1. Co5 Nb2 Rh1 (I4/mmm): PET-OMat-S (machine-learned potential) energy of formation -0.19 eV/atom
2. ordered Ga₀.₈₇₅Al₀.₁₂₅Se (P3m1): r2SCAN+D3(BJ) energy of formation -0.70 eV/atom
3. LaSeCl (Pnma): hybrid DFT (HSE06) energy of formation -2.44 eV/atom
4. At2 Cl2 Cs2 Pb1 (I4/mmm): MS2 (remark: doubtful: it includes the strain energy of another functional's geometry) energy of formation -1.48 eV/atom